First-principles data

simple hexagonal Si [P6/mmm] / r²SCAN+rVV10 / crystallographic density D_x 3.14 g cm⁻³ / atomisation energy per atom 4.41 eV per atom / DOS(E_F) 0.351 per eV per atom [experiment: Si (diamond structure, Fd-3m): cohesive energy 4.63 eV per atom; Si (phase not stated): density 2.33 g/cm³ (77 K)]
tetragonal CdPbF4 [I4_1/amd, tetragonal] / r2SCAN / net magnetic moment μ 0.00 μ_B/atom
rhombohedral TaLi6KO6 [R-3m, rhombohedral] / r2SCAN / mean atomic volume 9.9 Å³ per atom
LiIn2AlCl6 [Fm-3m] / HSE06 / calculated bandgap energy 4.12 eV
tetragonal ordered PaGe2.25Si0.75 [P4/mmm, tetragonal] / r2SCAN / crystallographic density D_x 9.19 g cm⁻³ / E_hull (compound itself excluded from the hull) 27 meV/atom / atomisation energy per atom 5.03 eV per atom / DOS(E_F) 0.61 per eV per atom
monoclinic CaNaC2N [Pm, monoclinic] / r2SCAN / mean atomic volume 13.5 Å³ per atom
cubic Cu2CsSb [Fd-3m, cubic] / HSEsol / calculated lowest direct bandgap 1.97 eV / crystallographic density D_x 3.71 g cm⁻³ / E_hull (compound itself excluded from the hull) 322 meV/atom
hexagonal AlNaGeO4 [P-6, hexagonal] / a learned potential, on a structure that the potential relaxed and DFT didn't / volume of the MLFF-optimized structure without DFT optimization 9.22 Å³ per atom / E_f (MLIP energy and geometry, not DFT-relaxed) -2.526 eV per atom / ΔE_MLIP vs. competing phases (MLIP-relaxed, not DFT-relaxed) 69 meV/atom
triclinic V2F9 [P1, triclinic], element: Li / r2SCAN / mean potential for lithium intercalation 4.87 V / Li intercalation capacity 96 mAh/g
rhombohedral AuLi2Cl3 [R-3m, rhombohedral] / r²SCAN+rVV10 / ΔH_f -1.50 eV per atom
cubic TaBa2TlO6 [Fm-3m, cubic] / HSE06 / calculated bandgap energy 4.07 eV
trigonal Cd2SrI6 [P-3m1, trigonal] / r2SCAN / net magnetic moment μ 0.00 μ_B/atom
monoclinic Pr2O3 [C2/m, monoclinic] / HSE06 (remark: 4f levels left out) / calculated lowest direct bandgap 5.19 eV
hexagonal YCaRbF6 [P-6, hexagonal] / HSE06 / net magnetic moment μ 0.00 μ_B/atom
triclinic Cr7Se9Cl3 [P1, triclinic] / r2SCAN / ΔH_f -0.95 eV per atom
hexagonal NiCsF3 / DFT (HSE06) / energy gap E_g of the HSE06 starting point for one-shot GW 6.21 eV
perovskite ScYO3 / an optimally tuned hybrid (PBE-based, with a spin-orbit correction) / calculated E_g,dir − E_g,fund (OT hybrid functional) 0.00 eV
cubic CuTlF3 [Pm-3m, cubic] / r2SCAN / ΔH_f -1.87 eV per atom
double perovskite WMnBa2O6 / HSE06 / calculated bandgap energy 3.19 eV
U3Bi2N2 [I4/mmm] / PBE / mean atomic volume 21.8 Å³ per atom
trigonal Ni2HgTe3 [P-3m1, trigonal] / r²SCAN+rVV10 / K_0 54 GPa
tetragonal WTa2 [I4/mmm, tetragonal] / r2SCAN / net magnetic moment μ 0.00 μ_B/atom
rhombohedral BiLaTe3 [R3m, rhombohedral] / PBE / net magnetic moment μ 0.00 μ_B/atom
Sc3Ti2Ga3 [P63/mcm] / PBE / crystallographic density D_x 4.78 g cm⁻³ / E_hull (compound itself excluded from the hull) 30 meV/atom / atomisation energy per atom 4.33 eV per atom / DOS(E_F) 1.23 per eV per atom
monoclinic CoAgK2Br6 [P2_1/c, monoclinic] / r²SCAN+rVV10 / net magnetic moment μ 0.20 μ_B/atom
Y2Ni17 [C2/m] / PBE / K_0 159 GPa
rhombohedral Mg15Gd2 [R-3m, rhombohedral] / PBE / ΔH_f -0.01 eV per atom
rhombohedral InRbH [R-3m, rhombohedral] / HSE06 / mean atomic volume 28.9 Å³ per atom
rock-salt ScN [Fm-3m] / derived from r²SCAN and from the RPA on formation and cohesion (on PBEsol's orbitals) / shift in formation energy E_f on going from DFT to RPA 0.12 eV per atom
Ni2Si7P7 [C2] / PBE / mean atomic volume 18.0 Å³ per atom
defect chalcopyrite Ga2CdTe4 [I-4, tetragonal] / HSE06 with spin-orbit coupling / calculated bandgap energy 1.66 eV
tetragonal AgRuLaP2 [P4/nmm, tetragonal], spin-restricted / r2SCAN / modulus of rigidity (G) 50 GPa / Young's modulus of elasticity 127 GPa